First-principles data

## amorphous SiO<sub>2</sub> with 4.1×10¹⁴ OH/cm², reaction [C2H3O2]* + Mo(PhEt)2 → [C2H3O2]Mo(PhEt)* + PhEt (Mo(PhEt)2 = bis(ethylbenzene)molybdenum) at a full inhibitor layer of acetic acid (bound by AcOH + OH* → C2H3O2* + H2O; 3.4 per nm²), less one molecule per cell,, 1.45 nm² supercell, gas pressure 10 Pa
transition-state theory on HSE06-D3(BJ)//r2SCAN+rVV10 results
remark: not checked against measurements; from a constrained structure, not a true saddle; one patch of a glass that a learned potential made; the constraint may raise the top; the products lie above the transition state; the slab has a lower form; with estimated vibrations
log10 of the reaction probability per collision (250 °C): -20.3

## the gas-phase reaction CH3C(O)OH + Si(OCH3)(OSiH3)3 → Si(OH)(OSiH3)3 + CH3OC(CH3)O, second reactant: a molecular model of a methoxy group; surface modeled: silica
transition-state theory with Eckart tunneling on ωB97M-V//ωB97X-D3(BJ) results
remark: not checked against measurements
log10 of the reaction probability per collision (100 °C, high-pressure limit): -41.4
log10 of the reaction probability per collision (200 °C, high-pressure limit): -34.1
log10 of the reaction probability per collision (300 °C, high-pressure limit): -29.4
log10 of the reaction probability per collision (400 °C, high-pressure limit): -26.0

## gas-phase ligand exchange WH2Cp2 + Al(CH3)2Cl → WHCp2Cl + AlH(CH3)2
transition-state theory with Eckart tunneling on ωB97M-V//ωB97X-D3(BJ) results
remark: not checked against measurements
log10 of the reaction probability per collision (100 °C, high-pressure limit): -20.8
log10 of the reaction probability per collision (200 °C, high-pressure limit): -17.8
log10 of the reaction probability per collision (300 °C, high-pressure limit): -15.8
log10 of the reaction probability per collision (400 °C, high-pressure limit): -14.3

## oxidative addition reaction W(CO)<sub>5</sub> + Si<sub>2</sub>H<sub>6</sub> → W(SiH<sub>3</sub>)<sub>2</sub>(CO)<sub>5</sub> in the gas phase
transition-state theory with Eckart tunneling on ωB97M-V//ωB97X-D3(BJ) (ωB97X-V for some structures) results
remark: this method missed its lab check on rates; overstated, as the saddle lies below the reactants; may be far slower at low pressure
log10 of the reaction probability per collision (100 °C, high-pressure limit): -2.0
log10 of the reaction probability per collision (200 °C, high-pressure limit): -2.6
log10 of the reaction probability per collision (300 °C, high-pressure limit): -3.0
log10 of the reaction probability per collision (400 °C, high-pressure limit): -3.2

## gas-phase conversion of SiH<sub>2</sub>Cl<sub>2</sub> to SiHCl<sub>2</sub>NHC(CH<sub>3</sub>)<sub>3</sub> via protonolysis by (CH<sub>3</sub>)<sub>3</sub>CNH<sub>2</sub> with release of H<sub>2</sub>
transition-state theory with Eckart tunneling on ωB97M-V//ωB97X-D3(BJ) results
remark: this method missed its lab check on rates
log10 of the reaction probability per collision (100 °C, high-pressure limit): -23.4
log10 of the reaction probability per collision (200 °C, high-pressure limit): -19.9
log10 of the reaction probability per collision (300 °C, high-pressure limit): -17.5
log10 of the reaction probability per collision (400 °C, high-pressure limit): -15.8

## bare Mo(110) slab, reaction imidazole → C3H3N2* + H* (by C-H scission), 1.12 nm² supercell, gas pressure 10 Pa
transition-state theory on rev-vdW-DF2//r2SCAN+rVV10 results
remark: this method missed its lab check on sticking probabilities; an upper limit; no saddle was found
log10 of the reaction probability per collision (250 °C): 0.0

## the gas-phase silylation PtCl2(CO)2 + Si2H6 → Pt(SiH3)Cl(CO)2 + SiH3Cl
transition-state theory with Eckart tunneling on ωB97M-V//ωB97X-D3(BJ) results
remark: not checked against measurements; a far lower saddle may exist
log10 of the reaction probability per collision (100 °C, high-pressure limit): -20.6
log10 of the reaction probability per collision (200 °C, high-pressure limit): -17.4
log10 of the reaction probability per collision (300 °C, high-pressure limit): -15.3
log10 of the reaction probability per collision (400 °C, high-pressure limit): -13.8

## bare TiN(100), reaction RuO4 → RuO3* + O* at a full inhibitor layer of trimethoxy(propyl)silane (bound by Si(nPr)(OMe)3 → SiC5H13O2* + CH3O*; 1.7 per nm²), less one molecule per cell,, 1.78 nm² cell, gas at 10 Pa
transition-state theory on r2SCAN+rVV10 results
remark: not checked against measurements; from a constrained structure, not a true saddle; its electronic state is in doubt; with estimated vibrations
log10 of the reaction probability per collision (250 °C): 0.0

## amorphous Al<sub>2</sub>O<sub>3</sub> with 7.2×10¹⁴ OH/cm², reaction MoF6 → MoF5* + F* at a full inhibitor layer of bis(dimethylamino)dimethylsilane (bound by SiMe2(NMe2)2 + H* → SiC4H12N* + C2H7N; 1.8 per nm²), 1.11 nm² supercell, gas pressure 10 Pa
transition-state theory on r2SCAN+rVV10 results
remark: not checked against measurements; from a constrained structure, not a true saddle; one patch of a glass that a learned potential made; other bonds change too; the slab has a lower form; the top may be a constrained point on the way into the layer; with estimated vibrations
log10 of the reaction probability per collision (400 °C): -2.1

## bare W(110) slab, reaction HexSH → C6H13S* + H* (by S-H scission; HexSH = hexanethiol), 1.13 nm² supercell, gas pressure 10 Pa
transition-state theory on optB88-vdW//r2SCAN+rVV10 results
remark: r2SCAN+rVV10 missed its lab check on sticking probabilities; an upper limit; no saddle was found
log10 of the reaction probability per collision (250 °C): 0.0

## bare Ir(111), reaction RuO4 → RuO3* + O*, 1.02 nm² cell, gas at 10 Pa
transition-state theory on optB88-vdW//r2SCAN+rVV10 results
remark: r2SCAN+rVV10 missed its lab check on sticking probabilities; a higher saddle may lie on the way; a lower, reacted state exists; an upper limit; no saddle was found
log10 of the reaction probability per collision (250 °C): 0.0

## bare (110) face of NiAl, reaction [C6H6N]* + MoCl5 → Cl* + [C6H6N]MoCl4 at a full inhibitor layer of aniline (bound by aniline → C6H6N* + ½ H2; 4.3 per nm²), 0.92 nm² supercell, gas pressure 10 Pa
transition-state theory on rev-vdW-DF2//r2SCAN+rVV10 results
remark: not checked against measurements; a lower path may exist; from a constrained structure, not a true saddle; the top may be a constrained point on the way into the layer; with estimated vibrations
log10 of the reaction probability per collision (400 °C): -15.6

## MoO<sub>2</sub>Br<sub>2</sub> + SiH<sub>2</sub>Cl<sub>2</sub> → MoH(O)<sub>2</sub>Br + SiHBrCl<sub>2</sub> (gas-phase ligand exchange)
transition-state theory with Eckart tunneling on ωB97M-V//ωB97X-D3(BJ) results
remark: not checked against measurements
log10 of the reaction probability per collision (100 °C, high-pressure limit): -21.0
log10 of the reaction probability per collision (200 °C, high-pressure limit): -17.8
log10 of the reaction probability per collision (300 °C, high-pressure limit): -15.7
log10 of the reaction probability per collision (400 °C, high-pressure limit): -14.2

## oxidative addition reaction Ru(CO)<sub>4</sub> + Si<sub>2</sub>H<sub>6</sub> → Ru(SiH<sub>3</sub>)<sub>2</sub>(CO)<sub>4</sub> in the gas phase
transition-state theory with Eckart tunneling on ωB97M-V//ωB97X-D3(BJ) results
remark: this method missed its lab check on rates; overstated, as the saddle lies below the reactants; may be far slower at low pressure
log10 of the reaction probability per collision (100 °C, high-pressure limit): -3.8
log10 of the reaction probability per collision (200 °C, high-pressure limit): -4.2
log10 of the reaction probability per collision (300 °C, high-pressure limit): -4.5
log10 of the reaction probability per collision (400 °C, high-pressure limit): -4.6

## gas-phase oxidative addition Ir(C2H4)Cp + NH3 → IrH(C2H4)(NH2)Cp
transition-state theory with Eckart tunneling on ωB97M-V//ωB97X-D3(BJ) results
remark: this method missed its lab check on rates; overstated, as the saddle lies below the reactants; may be far slower at low pressure
log10 of the reaction probability per collision (100 °C, high-pressure limit): -4.4
log10 of the reaction probability per collision (200 °C, high-pressure limit): -4.4
log10 of the reaction probability per collision (300 °C, high-pressure limit): -4.4
log10 of the reaction probability per collision (400 °C, high-pressure limit): -4.3

## gas-phase silylation Ir(MeCp)(cod) + SiH4 → Ir(SiH3)(cod) + MeCpH, MeCpH: 1-methylcyclopentadiene, cod: 1,5-cyclooctadiene
transition-state theory with Eckart tunneling on ωB97M-V//ωB97X-D3(BJ) results
remark: not checked against measurements; in ωB97M-V at 300 °C it's limited by the products' separation, so only an upper bound
log10 of the reaction probability per collision (100 °C, high-pressure limit): -26.1
log10 of the reaction probability per collision (200 °C, high-pressure limit): -19.9
log10 of the reaction probability per collision (300 °C, high-pressure limit): -16.0
log10 of the reaction probability per collision (400 °C, high-pressure limit): -14.0

## Si(OCH<sub>3</sub>)<sub>4</sub> + AlH<sub>3</sub> → SiH(OCH<sub>3</sub>)<sub>3</sub> + AlH<sub>2</sub>(CH<sub>3</sub>O) (gas-phase ligand exchange)
transition-state theory with Eckart tunneling on ωB97M-V//ωB97X-D3(BJ) results
remark: not checked against measurements; overstated, as the saddle lies below the reactants
log10 of the reaction probability per collision (100 °C, high-pressure limit): -1.3
log10 of the reaction probability per collision (200 °C, high-pressure limit): -1.9
log10 of the reaction probability per collision (300 °C, high-pressure limit): -2.3
log10 of the reaction probability per collision (400 °C, high-pressure limit): -2.5

## formation of CoCl and CH<sub>3</sub>Cl from CoCl<sub>2</sub> and CH<sub>3</sub> via gas-phase abstraction
transition-state theory with Eckart tunneling on ωB97M-V//ωB97X-D3(BJ) results
remark: not checked against measurements; part of the path wasn't followed, so the barrier may be higher
log10 of the reaction probability per collision (100 °C, high-pressure limit): -5.7
log10 of the reaction probability per collision (200 °C, high-pressure limit): -5.1
log10 of the reaction probability per collision (300 °C, high-pressure limit): -4.9
log10 of the reaction probability per collision (400 °C, high-pressure limit): -4.7

## bare Cu(111) slab, reaction [C2H4]H* + RuO4 → [C2H4]ORuO2(OH)* at a full inhibitor layer of iodoethane (bound by EtI → C2H5* + I*; 2.7 per nm²), 1.48 nm² supercell, gas pressure 10 Pa
transition-state theory on rev-vdW-DF2//r2SCAN+rVV10 results
remark: not checked against measurements; an upper limit; with estimated vibrations
log10 of the reaction probability per collision (250 °C): 0.0

## gas-phase reaction Hf(CH3)2Cp2 + SiH3NHSiH3 → Hf(N(SiH3)2)(CH3)Cp2 + CH4, second reactant: a molecular model of an imide bridge; surface modeled: silicon nitride
transition-state theory with Eckart tunneling on ωB97M-V//ωB97X-D3(BJ) results
remark: not checked against measurements
log10 of the reaction probability per collision (100 °C, high-pressure limit): -16.3
log10 of the reaction probability per collision (200 °C, high-pressure limit): -14.7
log10 of the reaction probability per collision (300 °C, high-pressure limit): -13.5
log10 of the reaction probability per collision (400 °C, high-pressure limit): -12.7

## gas-phase reaction HF + cyclo[CH2SiH2CH2SiH2] → CH3SiH2CH2SiH2F, second reactant: a molecular model of a carbosilane ring of two Si; surface modeled: a low-k organosilicate
transition-state theory with Eckart tunneling on ωB97M-V//ωB97X-D3(BJ) results
remark: not checked against measurements
log10 of the reaction probability per collision (100 °C, high-pressure limit): -17.1
log10 of the reaction probability per collision (200 °C, high-pressure limit): -14.2
log10 of the reaction probability per collision (300 °C, high-pressure limit): -12.4
log10 of the reaction probability per collision (400 °C, high-pressure limit): -11.0

## wurtzite CoO(0001) with 5.7 bridging OH per nm² (a model of native cobalt oxide), reaction [C4H9S]* + MoCl5 → Cl* + [C4H9S]MoCl4 at a full inhibitor layer of butanethiol (bound by BuSH + OH* → C4H9S* + H2O; 5.7 per nm²), less one molecule per cell,, 1.40 nm² supercell, gas pressure 10 Pa
transition-state theory on HSE06-D3(BJ)//r2SCAN+rVV10 results
remark: not checked against measurements; from a constrained structure, not a true saddle; its electronic state is in doubt; the top may be a constrained point on the way into the layer; with estimated vibrations
log10 of the reaction probability per collision (400 °C): -9.0

## amorphous HfO<sub>2</sub> with 6.7×10¹⁴ OH/cm², reaction O-[C4H12NSi]* + HfCp(OMe)3 → O-Hf(C5H5)(OMe)2* + [C4H12NSi]OMe (HfCp(OMe)3 = (cyclopentadienyl)trimethoxohafnium) at a full inhibitor layer of bis(dimethylamino)dimethylsilane (bound by SiMe2(NMe2)2 + H* → SiC4H12N* + C2H7N; 1.7 per nm²), 1.19 nm² supercell, gas pressure 10 Pa
transition-state theory on rev-vdW-DF2//r2SCAN+rVV10 results
remark: not checked against measurements; no saddle was found; one patch of a glass that a learned potential made; the products lie above the transition state; with estimated vibrations
log10 of the reaction probability per collision (250 °C): -13.7

## gas-phase reaction WF6 + SiH3OSiOSiH3 → W(SiF(OSiH3)2)F5, second reactant: a molecular model of a twofold Si, which is a silylene; surface modeled: silica
transition-state theory with Eckart tunneling on ωB97M-V//ωB97X-D3(BJ) results
remark: not checked against measurements
log10 of the reaction probability per collision (100 °C, high-pressure limit): -6.8
log10 of the reaction probability per collision (200 °C, high-pressure limit): -6.6
log10 of the reaction probability per collision (300 °C, high-pressure limit): -6.4
log10 of the reaction probability per collision (400 °C, high-pressure limit): -6.3

## homogeneous gas reaction of CrO<sub>2</sub>Cl<sub>2</sub> with CO yielding CrOCl<sub>2</sub> and CO<sub>2</sub> by transfer of an oxygen atom
transition-state theory with Eckart tunneling on ωB97M-V//ωB97X-D3(BJ) results
remark: this method missed its lab check on rates; spin-contaminated; needs a change of spin, so may be far slower
log10 of the reaction probability per collision (100 °C, singlet path, high-pressure limit): -15.2
log10 of the reaction probability per collision (200 °C, singlet path, high-pressure limit): -12.7
log10 of the reaction probability per collision (300 °C, singlet path, high-pressure limit): -11.1
log10 of the reaction probability per collision (400 °C, singlet path, high-pressure limit): -9.9

## gas-phase silylation reaction MoO<sub>2</sub>Br<sub>2</sub> + SiH<sub>2</sub>Cl<sub>2</sub> → MoO<sub>2</sub>(SiHCl<sub>2</sub>)Br + HBr
transition-state theory with Eckart tunneling on ωB97M-V//ωB97X-D3(BJ) results
remark: not checked against measurements
log10 of the reaction probability per collision (100 °C, high-pressure limit): -28.5
log10 of the reaction probability per collision (200 °C, high-pressure limit): -23.6
log10 of the reaction probability per collision (300 °C, high-pressure limit): -20.3
log10 of the reaction probability per collision (400 °C, high-pressure limit): -18.0

## the gas-phase ligand exchange Cu(iPr-amd) + AlCl3 → CuCl + Al(iPr-amd)Cl2, iPr-amd: N,N'-diisopropylacetamidinate
transition-state theory with Eckart tunneling on ωB97M-V//ωB97X-D3(BJ) results
remark: not checked against measurements; in ωB97M-V at 300 °C it's limited by collisions, so only an upper bound; overstated, as the saddle lies below the reactants; the pair may be trapped as a complex
log10 of the reaction probability per collision (100 °C, high-pressure limit): 0.0
log10 of the reaction probability per collision (200 °C, high-pressure limit): 0.0
log10 of the reaction probability per collision (300 °C, high-pressure limit): 0.0
log10 of the reaction probability per collision (400 °C, high-pressure limit): 0.0

## formation of InCl<sub>2</sub> and SiH<sub>3</sub>Cl from InCl<sub>3</sub> and SiH<sub>3</sub> via gas-phase abstraction
transition-state theory with Eckart tunneling on ωB97M-V//ωB97X-D3(BJ) results
remark: overstated, as the saddle lies below the reactants
log10 of the reaction probability per collision (100 °C, high-pressure limit): -0.3
log10 of the reaction probability per collision (200 °C, high-pressure limit): -0.8
log10 of the reaction probability per collision (300 °C, high-pressure limit): -1.3
log10 of the reaction probability per collision (400 °C, high-pressure limit): -1.7

## gas-phase reaction MoH2Cp2 + Si(OH)(NH2)3 → MoH(OSi(NH2)3)Cp2 + H2, second reactant: a molecular model of a silanol on nitride; surface modeled: silicon nitride
transition-state theory with Eckart tunneling on ωB97M-V//ωB97X-D3(BJ) results
remark: not checked against measurements
log10 of the reaction probability per collision (100 °C, high-pressure limit): -33.3
log10 of the reaction probability per collision (200 °C, high-pressure limit): -27.6
log10 of the reaction probability per collision (300 °C, high-pressure limit): -23.9
log10 of the reaction probability per collision (400 °C, high-pressure limit): -21.2

## amorphous TiO<sub>2</sub> with 4.1×10¹⁴ OH/cm², reaction [C4H9S]* + MoO2Cl2 → Cl* + [C4H9S]MoO2Cl at a full inhibitor layer of butanethiol (bound by BuSH + OH* → C4H9S* + H2O; 2.7 per nm²), less one molecule per cell,, 1.46 nm² supercell, gas pressure 10 Pa
transition-state theory on r2SCAN+rVV10 results
remark: not checked against measurements; no saddle was found; one patch of a glass that a learned potential made; the products lie above the transition state; with estimated vibrations
log10 of the reaction probability per collision (400 °C): 0.0

## gas-phase protolysis CoCp(CO)2 + N2H4 → Co(NH2NH)(CO)2 + CpH
transition-state theory with Eckart tunneling on ωB97M-V//ωB97X-D3(BJ) results
remark: this method missed its lab check on rates
log10 of the reaction probability per collision (100 °C, high-pressure limit): -27.0
log10 of the reaction probability per collision (200 °C, high-pressure limit): -22.6
log10 of the reaction probability per collision (300 °C, high-pressure limit): -19.6
log10 of the reaction probability per collision (400 °C, high-pressure limit): -17.5

## gas-phase reaction Hf(CH3O)3Cp + cyclo[CH2SiH2CH2SiH2] → Hf(CH2SiH2CH2SiH2(cyclo[CHCHCHCHCH]))(CH3O)3, second reactant: a molecular model of a carbosilane ring of two Si; surface modeled: a low-k organosilicate
transition-state theory with Eckart tunneling on ωB97M-V//ωB97X-D3(BJ) results
remark: not checked against measurements; another of the model's groups binds in the highest saddle, which may lie too low
log10 of the reaction probability per collision (100 °C, high-pressure limit): -32.2
log10 of the reaction probability per collision (200 °C, high-pressure limit): -26.8
log10 of the reaction probability per collision (300 °C, high-pressure limit): -23.3
log10 of the reaction probability per collision (400 °C, high-pressure limit): -20.8